Calculated properties

We ran HSE06+D3 on a freestanding sheet of monoclinic CuC$_{4}$N$_{2}$H$_{4}$Cl$_{2}$ [C2/m] (2 ML) and found that its maximum local spin moment is 0.661 μB. We ran r²SCAN+D3(BJ)-ATM on substitutional ruthenium on the tantalum site (6-fold site) in orthorhombic LiSrHTa$_{2}$O$_{7}$ [Ama2] (doped with 12.5% ruthenium) (remark: doubtful: differences from other cells or methods may come from unequal k-meshes, smearings or other settings) and found that its maximum local spin moment is 1.688 μB.